Computed values

Crystal; Theory; Remark; Electron Schottky barrier [eV]; Hole Schottky barrier [eV]
Hf contact on InP(110); r2SCAN with HSE06 band edges; "this method failed a lab check: a barrier's change between two contacts on one III–V crystal; this method failed a lab check: a barrier's change between two nitrides or other such compounds on Si or Ge"; 0.32; 1.02
YSi contact on Si(111), with Ge segregation; r2SCAN with HSE06 band edges; this method failed its lab check; 0.45; 0.67
CoGa₃(001) [P4₂/mnm] on AcOCl(001) [P4/nmm]; r2SCAN+rVV10 with HSE06 band edges; this method failed a lab check: a barrier's change between two metals on one substrate; 1.98; 3.72
TiAl₃(112) [I4/mmm] on BeO(101̄0) [P6₃mc]; r2SCAN+rVV10 with HSE06 band edges; this method failed a lab check: a barrier's change between two metals on one substrate; 4.71; 4.88
CoPt₃ contact on 4H-SiC(0001̄); r2SCAN with HSE06 band edges; this method failed its lab check; 0.98; 2.16
Ni₂Ga₃ contact on GaN(0001̄); r2SCAN with HSE06 band edges; this method failed its lab check; 1.18; 1.98
TiSi₂ contact on Si(001), with Sc segregation; r2SCAN with HSE06 band edges; this method failed its lab check; 0.37; 0.75
monolayer phosphorene on AuIn2(111); r2SCAN+rVV10 with HSE06 band edges; this method failed a lab check: a barrier's change between two contacts, against spectra; 0.343; 1.174